| formula | symmetry | case | functional | remark | result |
|---|---|---|---|---|---|
| In3AlO6 | R3, rhombohedral | neutral vacancy on the indium sublattice (site 3 of 3), 40-atom simulation cell, with respect to the elemental phases | DFT (PBE) | - | energy of formation 7.81 eV |
| Ge4S2SeTe | Pm, monoclinic | - | rev-vdW-DF2 | doubtful | average electron effective mass 0.25 mₑ |
| Mo2S3Se | Pmn2_1, orthorhombic | - | MACE-MPA-0 (machine-learned potential) | doubtful: it includes the strain energy of another functional's geometry | formation energy per atom -0.79 eV per atom |
| rock-salt YN | - | (001) surface, 12.1 Å thick film | HSE06@PBE | - | ionization potential 3.93 eV |
| Ti6C5N | C2/m | - | DFT (LDA) | - | B0 290 GPa |
| BaScAlB2O7 | R3, rhombohedral | - | DFT (PBEsol) | doubtful | mh* (harmonic average over directions) 5.792 mₑ |
| ZrSi2GeO8 | P2/m | - | DFT (LDA) | doubtful: it includes the strain energy of another functional's geometry | formation energy per atom -2.87 eV per atom |
| MoSSe | P-6m2, hexagonal | substitutional arsenic impurity at the selenium site (site 2 of 2), 1 of 12 replaced | PET-MAD-S 1.6+D3(BJ) (machine-learned potential) | - | substitution energy 0.99 eV |
| zinc-blende AlP | - | substitutional silicon impurity at the aluminum site, 1 of 16 replaced | DFT (PBEsol) | - | substitution energy 1.57 eV |
| HfZrO4 | Pmmn, orthorhombic | (100) surface, 7.1 Å thick film | PBE0@PBE | - | conduction band minimum below the vacuum level 1.23 eV |
| WMoTe2Se2 | - | two-dimensional crystal | HSEsol | - | calculated band gap Eg 0.00 eV |
| Li4NaF5 | I4/mmm, tetragonal | substitutional cadmium impurity at the lithium site (site 1 of 2), 1 of 20 replaced | HSE06@PBE | - | calculated max. energy gap near EF 6.190 eV; calculated ε(lowest unoccupied) − ε(highest occupied) 1.212 eV; M_tot per cell 1 μ_B; largest on-site spin moment 0.243 μ_B |